Task: estimate the r2SCAN+rVV10 result for C₈H₇F₃O (P2₁2₁2₁, #19).
Answer: average Bader volume per C atom 9.5 Å^3, average Bader volume per H atom 6.0 Å^3, average Bader volume per O atom 15.3 Å^3 and average Bader volume per F atom 15.1 Å^3

Q: What does HSE06 give for CaH4P2O8 (P-1)?
A: The calculated energy gap is 7.72 eV.

Q: What does r²SCAN give for Hf4CoPt (I422)?
A: The volume is 19.0 Å3/atom.

Task: estimate the r2SCAN+U result for NiMoO₄·H₂O (C2/c, #15).
Answer: first-neighbor distance r(O–H) 0.99 angstrom, first-neighbor distance r(Mo–O) 1.76 angstrom and first-neighbor distance r(Ni–O) 1.99 angstrom